First-principles data

r2SCAN run on a-InGaZnO4 (low density, 4.75 g/cc), O atom (bonded to 2 In and 2 Zn; 3.58 Å from the defect) at interstitial H (charge -1; as a hydroxyl; nearest metals Zn at 2.5 Å, In at 2.6 Å, Zn at 2.6 Å, In at 3.0 Å and Zn at 3.0 Å) (remark: not checked against measurements; a learned potential made the glass; it may ionize in a larger cell; metals trap two of the electrons, and in HSE06 such forms are almost never as stable as charge +1; without the cell's charged background, about 0.2 eV higher per unit of positive charge; with the core hole its sign may differ) finished: initial-state O 1s core-level shift (CLS) from the mean O binding energy in the defect-free film = -0.24 eV, O 1s binding energy shift in the initial-state approximation, relative to the same atom without the defect = -0.34 eV